First-principles data

According to DFT-HSE06, C_{O}-Hᵢ in α-quartz SiO₂ (P3₂21) (lowest formation energy configuration for each q) (remark: not checked against measurements) has a relaxation volume (charge +1, Fermi level at the valence band top) of 4.4 Å³, a relaxation volume (charge +1, Fermi level at the conduction band bottom) of 21.3 Å³, a slope of the formation energy with tensile biaxial strain in the (001) plane (charge +1, Fermi level at the valence band top) of -11 meV/%, a slope of the formation energy with tensile strain under uniaxial stress along [100] (charge +1, Fermi level at the valence band top, minimum over orientations) of -23 meV/% and a slope of the formation energy with tensile strain under uniaxial stress along [100] (charge +1, Fermi level at the valence band top, maximum over orientations) of 12 meV/%. According to DFT-HSE06, Mn on C's site in C (Fd-3m) (in its lowest form at each charge) has a relaxation volume (charge -1, Fermi level at the valence band top) of 9.0 Å³, a relaxation volume (charge -1, Fermi level at the conduction band bottom) of 8.1 Å³, a slope of the formation energy with tensile biaxial strain in the (001) plane (charge -1, Fermi level at the valence band top) of -463 meV/% and a slope of the formation energy with tensile strain under uniaxial stress along [110] (charge -1, Fermi level at the valence band top) of -229 meV/%. At the DD-r²SCAN level, Y_{Al} in 2H-AlN (lowest formation energy configuration for each q) (remark: not checked against measurements) shows a relaxation volume (charge 0) of 12.6 Å³, a slope of the formation energy with tensile biaxial strain in the (001) plane (charge 0) of -309 meV/% and a slope of the formation energy with tensile strain under uniaxial stress along [100] (charge 0) of -110 meV/%. According to DFT-HSE06, Mgᵢ in zircon-type ZrSiO₄ (in the most stable geometry along its diffusion pathway) (remark: not checked against measurements) has a relaxation volume (charge +2, Fermi level at the valence band top) of 8.7 Å³ and a relaxation volume (charge +2, Fermi level at the conduction band bottom) of 17.5 Å³. At the DD-r²SCAN level, B_{C}-Hᵢ in 3C-SiC (lowest formation energy configuration for each q) (remark: not checked against measurements) shows a relaxation volume (charge +1, Fermi level at the valence band top) of 6.1 Å³, a relaxation volume (charge +1, Fermi level at the conduction band bottom) of 5.8 Å³, a slope of the formation energy with tensile biaxial strain in the (001) plane (charge +1, Fermi level at the valence band top, minimum over orientations) of -128 meV/%, a slope of the formation energy with tensile biaxial strain in the (001) plane (charge +1, Fermi level at the valence band top, maximum over orientations) of -117 meV/%, a slope of the formation energy with tensile strain under uniaxial stress along [110] (charge +1, Fermi level at the valence band top, minimum over orientations) of -117 meV/% and a slope of the formation energy with tensile strain under uniaxial stress along [110] (charge +1, Fermi level at the valence band top, maximum over orientations) of -19 meV/%. According to DD-r²SCAN, Cl_{O}-Oᵢ in alpha-Al₂O₃ (R3̄c) (lowest formation energy configuration for each q) (remark: not checked against measurements) has a relaxation volume (charge +1, Fermi level at the valence band top) of 20.9 Å³, a relaxation volume (charge +1, Fermi level at the conduction band bottom) of 29.0 Å³, a slope of the formation energy with tensile biaxial strain in the (001) plane (charge +1, Fermi level at the valence band top) of -532 meV/%, a slope of the formation energy with tensile strain under uniaxial stress along [100] (charge +1, Fermi level at the valence band top, minimum over orientations) of -259 meV/% and a slope of the formation energy with tensile strain under uniaxial stress along [100] (charge +1, Fermi level at the valence band top, maximum over orientations) of -114 meV/%. At the DD-r²SCAN level, O_{N}-O_{N} in β-Si₃N₄ (P6₃/m) (lowest formation energy configuration for each q) (remark: not checked against measurements) shows a relaxation volume (charge 0) of 7.1 Å³, a slope of the formation energy with tensile biaxial strain in the (001) plane (charge 0) of -231 meV/%, a slope of the formation energy with tensile strain under uniaxial stress along [100] (charge 0, minimum over orientations) of -85 meV/% and a slope of the formation energy with tensile strain under uniaxial stress along [100] (charge 0, maximum over orientations) of -50 meV/%. At the DFT-HSE06 level, F on O's site next to a vacancy of O in rutile GeO2 (P42/mnm) (in its lowest form at each charge) (remark: not checked against measurements) shows a relaxation volume (charge +1, Fermi level at the valence band top) of 4.1 Å³, a relaxation volume (charge +1, Fermi level at the conduction band bottom) of 12.5 Å³, a slope of the formation energy with tensile biaxial strain in the (001) plane (charge +1, Fermi level at the valence band top) of -201 meV/% and a slope of the formation energy with tensile strain under uniaxial stress along [100] (charge +1, Fermi level at the valence band top) of -55 meV/%. At the DFT-r2SCAN level, Ga_{Ta} in cubic TaC (remark: not checked against measurements) shows a relaxation volume of -0.7 Å³, a slope of the formation energy with tensile biaxial strain in the (001) plane of 26 meV/% and a slope of the formation energy with tensile strain under uniaxial stress along [100] of 11 meV/%. According to RPBE, Mg_{Ta}-V_{Ta} in WC-type TaN (in the most stable geometry along its diffusion pathway) (remark: not checked against measurements) has a relaxation volume of -3.7 Å³, a local moment on the solute of 0.0 μB and a change in the total moment from the defect of 0.0 μB. According to DD-r²SCAN, B_{Si}-N_{Si} in diamond cubic Si (lowest formation energy configuration for each q) has a relaxation volume (charge 0) of -29.2 Å³, a slope of the formation energy with tensile biaxial strain in the (001) plane (charge 0) of 229 meV/%, a slope of the formation energy with tensile strain under uniaxial stress along [110] (charge 0, minimum over orientations) of 34 meV/% and a slope of the formation energy with tensile strain under uniaxial stress along [110] (charge 0, maximum over orientations) of 180 meV/%. According to RPBE, In on Ti's site in α-Ti (P63/mmc) (remark: the same calculation in PBEsol missed its lab check) has a relaxation volume of 4.2 Å³, a slope of the formation energy with tensile biaxial strain in the (001) plane of -4 meV/% and a slope of the formation energy with tensile strain under uniaxial stress along [100] of -1 meV/%. According to DFT-HSE06, V_{O}-V_{O} in HfO₂ (Pca2₁) (lowest formation energy configuration for each q) (remark: the pair may not be bound; not checked against measurements) has a relaxation volume (charge +2, Fermi level at the valence band top) of -0.5 Å³, a relaxation volume (charge +2, Fermi level at the conduction band bottom) of 2.3 Å³, a slope of the formation energy with tensile biaxial strain in the (001) plane (charge +2, Fermi level at the valence band top) of -1 meV/% and a slope of the formation energy with tensile strain under uniaxial stress along [100] (charge +2, Fermi level at the valence band top) of -8 meV/%. At the DFT-PBEsol level, Zn_{In}-V_{In} in bixbyite In₂O₃ (Ia3̄) (in the most stable geometry along its diffusion pathway) (remark: the pair may not be bound; a rival form or path lies close; not checked against measurements) shows a relaxation volume (charge -4, Fermi level at the valence band top) of 6.6 Å³ and a relaxation volume (charge -4, Fermi level at the conduction band bottom) of -14.6 Å³. According to r²SCAN (VASP), Ag-site Hf at the (111) ISF in Ag (Fm3̄m) has a relaxation volume (far from the fault) of 3.1 Å³. At the DFT-HSE06 level, V_{O}-V_{Zn} in InGaZnO₄ (P2/m) (cation-ordered supercell, global-minimum configuration found per charge state) (remark: not checked against measurements) shows a relaxation volume (charge +2, Fermi level at the valence band top) of 3.4 Å³, a relaxation volume (charge +2, Fermi level at the conduction band bottom) of 10.8 Å³, a slope of the formation energy with tensile biaxial strain in the (001) plane (charge +2, Fermi level at the valence band top) of -49 meV/% and a slope of the formation energy with tensile strain under uniaxial stress along [100] (charge +2, Fermi level at the valence band top) of -86 meV/%. At the DFT-r2SCAN level, V_{O} in rhombohedral perovskite LaAlO₃ (lowest formation energy configuration for each q) (remark: rough, as the host's stress is far from linear; not checked against measurements) shows a relaxation volume (charge +1, Fermi level at the valence band top) of -0.7 Å³ and a relaxation volume (charge +1, Fermi level at the conduction band bottom) of -1.7 Å³. According to DFT-HSE06, N_{O}-Si_{Hf} in ordered Hf₀.₅Zr₀.₅O₂ (Pc) (ordered alloy, ground-state structure in each charge state) (remark: not checked against measurements) has a relaxation volume (charge -1, Fermi level at the valence band top) of 8.0 Å³, a relaxation volume (charge -1, Fermi level at the conduction band bottom) of 6.3 Å³, a slope of the formation energy with tensile biaxial strain in the (001) plane (charge -1, Fermi level at the valence band top) of -137 meV/% and a slope of the formation energy with tensile strain under uniaxial stress along [100] (charge -1, Fermi level at the valence band top) of -37 meV/%. According to DFT-HSE06, Znᵢ in CuAu-type In₀.₅Ga₀.₅As (chemically ordered alloy, most stable configuration on the diffusion path) (remark: a rival form or path lies close; not checked against measurements) has a relaxation volume (charge +2, Fermi level at the valence band top) of 20.0 Å³ and a relaxation volume (charge +2, Fermi level at the conduction band bottom) of 53.3 Å³. According to DD-r²SCAN, Cu on Zn's site in wurtzite ZnO (P63mc) (in its lowest form at each charge) (remark: not checked against measurements) has a relaxation volume (charge +1, Fermi level at the valence band top) of 0.5 Å³, a relaxation volume (charge +1, Fermi level at the conduction band bottom) of 3.0 Å³, a slope of the formation energy with tensile biaxial strain in the (001) plane (charge +1, Fermi level at the valence band top) of -44 meV/%, a slope of the formation energy with tensile strain under uniaxial stress along [100] (charge +1, Fermi level at the valence band top, minimum over orientations) of -35 meV/% and a slope of the formation energy with tensile strain under uniaxial stress along [100] (charge +1, Fermi level at the valence band top, maximum over orientations) of 5 meV/%. At the DFT-r2SCAN level, V_{Ti}-Hᵢ in anatase TiO₂ (lowest formation energy configuration for each q) (remark: not checked against measurements) shows a relaxation volume (charge -3, Fermi level at the valence band top) of 2.1 Å³, a relaxation volume (charge -3, Fermi level at the conduction band bottom) of 3.7 Å³, a slope of the formation energy with tensile biaxial strain in the (001) plane (charge -3, Fermi level at the valence band top) of -249 meV/%, a slope of the formation energy with tensile strain under uniaxial stress along [100] (charge -3, Fermi level at the valence band top, minimum over orientations) of -105 meV/% and a slope of the formation energy with tensile strain under uniaxial stress along [100] (charge -3, Fermi level at the valence band top, maximum over orientations) of -97 meV/%. At the DFT-r2SCAN level, off-center Cl on Ta's site in TaSi2 (P6222) shows a relaxation volume (243-site supercell) of 8.3 Å³, a distance from the defect atom to the nearest Si atom of 2.23 Å, a displacement of the Cl defect atom from the center of its site of 0.98 Å and a Bader charge of the Cl defect atom of -0.92 e. According to DFT-r2SCAN, Ru_{Rh} in RhAl (Pm3̄m) has a relaxation volume (216-site supercell) of -0.6 Å³, a distance from the defect atom to the nearest Al atom of 2.56 Å and a Bader charge of the Ru defect atom of -2.42 e. At the DFT-r2SCAN level, Ag_{Al} in CsCl-type RuAl (remark: not checked against measurements) shows a relaxation volume of 4.3 Å³, a slope of the formation energy with tensile biaxial strain in the (001) plane of -64 meV/% and a slope of the formation energy with tensile strain under uniaxial stress along [100] of -22 meV/%.